Calculated properties

Hf2Rh2Au (P4/mbm) by PBEsol -> bulk modulus 181 GPa
AgIn4 (110) (I4/m), 14.6 Å film by HSE06 (remark: doubtful: the cells may differ in a second way, such as a distortion that only some of them made, so their differences needn't come from the stated change) -> work function 4.02 eV
GdAu2Si2 (P4/nmm) by TASK -> density of states within about 0.4 eV of the Fermi level 0.260 states/eV per atom, spin polarisation near the Fermi level 1.09 %, largest spin moment on one atom 6.814 μB
MgCd2Sn2Se5 (R3m) by PBEsol -> volume 23.5 Å³ per atom
HfZrMoZn (F-43m) by PBEsol -> volume 17.9 Å³ per atom
dicesium plutonyl tetrachloride (001) (C2/m), 11.8 Å film by PET-OMat-S (machine-learned potential) -> surface energy 0.04 J/m²
TaVGe (P-62m) by PBEsol+SOC -> net magnetic moment 0.35 μB per atom
CsClF6 (11-20) (R-3), 3.9 Å film by r2SCAN -> mean distance to the nearest neighbour 1.957 Å, distance between the film's outermost nuclei 2.790 Å, shortest distance between two atoms 1.780 Å
lithium hexachloroiridate(IV) (R-3), point defect S_Cl, 4.17% S by r²SCAN+rVV10 (remark: doubtful) -> lattice constant a 6.161 Å, lattice constant c 16.80 Å, mean distance from the doped site to its 3 nearest neighbours 2.633 Å, change in volume per atom 0.235 %
Mg2CdZnTe4 (Cm), point defect As_Te (next to 2 Cd, 1 Mg and 1 Zn), 1 in 16 by LAK -> calculated widest gap near the Fermi level 1.982 eV, calculated gap between filled and empty levels 0.000 eV
MgCd3Zn2S6 (P31m) by PBEsol -> formation energy -0.82 eV per atom
SrPtGa3 (I4mm), point defect Ag_Pt, 1 in 5 by HISS -> density of states within about 0.4 eV of the Fermi level 0.339 states/eV per atom
Pt2Ag3 (001) (I4/mmm), 10.3 Å film by HISS (remark: doubtful: it includes the strain energy of another functional's geometry) -> surface energy 0.91 J/m²
Sr6Ga5N (R-3c), point defect In_Ga (3-fold site), 1 in 10 by optB86b-vdW -> density of states within about 0.4 eV of the Fermi level 0.426 states/eV per atom
Hf4PdCu (110) (P4/mmm), 4.5 Å film by PBEsol -> work function 3.91 eV
Ba5O4 (101) (I4/m), 9.3 Å film by r2SCAN -> ionization potential 2.40 eV
YAg7Al5 (C2), point defect Ge_Al (next to 6 Ag and 4 Al), 1 in 10 by r2SCAN -> substitution energy 0.66 eV
Mg2ZrIr3 (Cmmm) by PBEsol -> elastic Debye temperature 342.9 K
In2Bi2SSeTe4 (Cm) by r2SCAN -> mean electron effective mass 0.20 electron masses
IrRh4 (I4/m) by HSE06 (remark: doubtful: it includes the strain energy of another functional's geometry) -> formation energy -0.01 eV per atom
HgZnSe2 (I-42d) by HSE06 -> formation energy -0.59 eV per atom
IrCo2Ga (F-43m), (110) surface, 4.1 Å film by vdW-DF -> net magnetic moment 0.96 μB per atom
Al4N3P (Cmc21), neutral point defect v_N (site 1 of 2), 48-atom cell, from the pure elements by PET-OMat-S+D3(BJ) (machine-learned potential) -> formation energy 4.11 eV
ordered Cd0.25Hg0.75Te (I-42m), neutral point defect v_Cd, 32-atom cell, from the pure elements by MS1 (remark: doubtful: it includes the strain energy of another functional's geometry) -> formation energy 2.14 eV